Computed values

At the LDA level, a neutral Zn vacancy (8-fold site) in Ca2AgZn5 (P21/m) (32-atom cell) shows a density of states within about 0.4 eV of the Fermi energy of 0.492 states/eV per atom. According to PBEsol+DMFT, a neutral Ag monovacancy (VAg) (8-fold site) in FeAg3F7 (Cmmm) (33-atom cell) (remark: not the ground state) has a largest screened d-shell local moment in the paramagnetic phase of 4.810 μB and a max. instantaneous d moment of 4.828 μB. According to r2SCAN, the (101) surface of Hf5Ru4Co (P4/mmm) (9.4 Å film) has a workfunction of 3.59 eV. At the HSEsol level, a neutral Al-on-In antisite defect (AlIn) in In2GaAl4P7 (Imm2) (28-atom cell) shows a calculated largest Eg near the Fermi energy of 1.980 eV and a calculated gap between the highest occupied and lowest unoccupied levels of 1.980 eV. According to r2SCAN, Rb replacing Ba (RbBa) in Ba2Pt6GaGe (R-3m) (1 in 6) has a lattice constant a of 6.731 Å, a unit-cell parameter c of 16.71 Å, a ⟨dNN⟩ (dopant site, 13-fold coordination) of 3.543 Å and a lattice volume change on a per-atom basis of 0.011 %. According to r2SCAN, the TbRu2P2(100) surface (I4/mmm) (6.0 Å film) has a density of states within about 0.2 eV of the Fermi energy of 0.760 states/eV per atom, a spin polarisation near the Fermi level of -17.98 % and a largest atomic spin magnetic moment of 6.002 μB. According to PBEsol, the strontium zinc oxide(100) surface (Pnma) (8.7 Å film) (remark: doubtful: the cells may differ in a second way, such as a distortion that only some of them made, so their differences needn't come from the stated change) has an E_surf of 1.07 J m-2. At the r2SCAN level, a neutral Sc monovacancy (VSc) in Sc2Pt9Zn (P4/mmm) (24-atom cell, from the pure elements) shows an E_f of 5.64 eV. At the HSE06 level, Sc6As3Sb2Bi (C2/m) shows a calculated VBM–CBM gap of 0.00 eV. At the SCAN+rVV10 level, the (11-20) surface of LaAuO (R-3m) (4.1 Å film) (remark: doubtful: it includes the strain energy of another functional's geometry) shows an E_surf of 0.87 J m-2. At the MACE-MPA-0 (machine-learned potential) level, Sr2PdCuAs2 (P-6m2) shows a compression modulus of 60 GPa. According to rev-vdW-DF2, the (10-10) surface of La2Rh3Ge (P63/mmc) (9.7 Å film) has a density of states within about 0.2 eV of the Fermi energy of 0.705 states/eV per atom. According to PBEsol, a neutral Pd monovacancy (VPd) in Mg6IrPd2 (P-3m1) (36-atom cell) has a density of states within about 0.4 eV of the Fermi energy of 0.359 states/eV per atom. According to LAK, a neutral Pd monovacancy (VPd) (site 2 of 3) in Mg4NbPd5 (P4/mmm) (40-atom cell, from the pure elements) (remark: doubtful: it includes the strain energy of another functional's geometry) has an E_f of 2.01 eV. According to PBEsol, MnAgIn2Se3S (Cm) has a crystal density of 5.255 g/cm^3, a mean distance to the closest neighbouring atom of 2.458 Å, a lattice constant a of 8.455 Å, a b of 8.543 Å, a unit-cell parameter c of 7.146 Å and a cell angle beta (conventional cell) of 125.9 deg. According to PBEsol, LaCe3In2Ge4 (Amm2) has a compression modulus of 70 GPa.